DFT results

Formula  Symmetry  System  Functional  Result  experiment
CsErSiS₄  P2₁2₁2₁  for T = 600 K  r2SCAN+rVV10  median free path (heat carriers) 5.5 nm; median speed (heat carriers) 1.6 km/s; median lifetime (heat carriers) 3.6 ps  -
BeO (beryllium monoxide)  P4₂/mnm  -  r2SCAN meta-GGA  strongest infrared line 701 cm-1; strongest infrared line's intensity 884 km/mol; total infrared intensity 1690 km/mol; highest polar longitudinal frequency 1171 cm-1  BeO (wurtzite (bromellite), P63mc): zone-centre LO phonon = 1097 cm⁻¹ (E1)